1. TaPt2SSe5 in P3m1, neutral Ta interstitial, 36-atom cell: sX-LDA electronic DOS in a window of about ±0.4 eV centered on the Fermi energy 0.316 states/eV per atom